Q: What does rev-vdW-DF2//r2SCAN+rVV10 give for O₃ on the α-cristobalite SiO₂(101) facet with 4.9 OCH₃ moieties per nm² (coverage 0.61 per nm², reacted: split into CH2O (with CH2 from the surface, unbound) and O2 (unbound), 1 O-O bond opened) (remark: not checked against measurements; other products may be lower)?
A: The reactive adsorption energy from the gas (negative if exothermic) is -3.03 eV.

Task: estimate the HSE06-D3//r2SCAN+rVV10 result for ZrCp(NMe2)3 adsorbed on Ge(100)-(2×1), with one OH and one H on each dimer, and every OH on the same side of the row (coverage 0.78 per nm², reacted: ZrC11H25N3O (with H2O from the surface, on Ge)) (remark: not checked against measurements; other products may be lower).
Answer: reactive adsorption energy from the gas (negative if exothermic) -2.23 eV

Task: estimate the rev-vdW-DF2//r2SCAN+rVV10 result for SiMe3Cl adsorbed on GaN(10-10), with one F on each top Ga and one H on each top N (coverage 1.01 per nm², reacted: split into SiC3H9F (with F from the surface, unbound) and Cl (on Ga), 1 Si-Cl bond opened) (remark: not checked against measurements; other products may be lower).
Answer: reactive adsorption energy from the gas (negative if exothermic) -1.32 eV

Task: estimate the RPBE-D3//r2SCAN+rVV10 result for HfCp(NMe2)3 adsorbed on hydroxylated β-Ga2O3(010), with 5.8 terminal OH and 5.8 bridging OH per nm² (coverage 0.73 per nm², reacted: HfC11H25N3 (with H2 from the surface, on O)) (remark: not checked against measurements; other products may be lower).
Answer: reactive adsorption energy from the gas (negative if exothermic) -2.47 eV